{"compound": "ordered Mg₀.₂₅Cd₀.₂₅Zn₀.₅O", "space_group": "Amm2", "method": "r²SCAN0", "remark": "doubtful: it includes the strain energy of another functional's geometry", "mixing energy relative to MgZnO₂ and CdZnO₂ in the Cmmm structure [meV/atom]": 20.27}